With HSE06 on r2SCAN geometries, we obtain for non-crystalline In–Ga–Zn oxide with [In]:[Ga]:[Zn] = 1:4:1 (defect-free) (remark: such values missed their lab check; a learned potential made the glass) a mean size of the quadrupole coupling C_Q of ⁶⁷Zn (highest of 8 quenched samples) of 26.8 MHz, a scatter (1σ) of the mean size of the quadrupole coupling C_Q of ⁶⁷Zn (over 8 quenched samples) of 2.3 MHz, a mean size of the quadrupole coupling C_Q of ⁷¹Ga (mean over 8 quenched samples) of 16.8 MHz, a mean size of the quadrupole coupling C_Q of ⁷¹Ga (lowest of 8 quenched samples) of 16.4 MHz, a mean size of the quadrupole coupling C_Q of ⁷¹Ga (highest of 8 quenched samples) of 18.0 MHz and a scatter (1σ) of the mean size of the quadrupole coupling C_Q of ⁷¹Ga (over 8 quenched samples) of 0.5 MHz.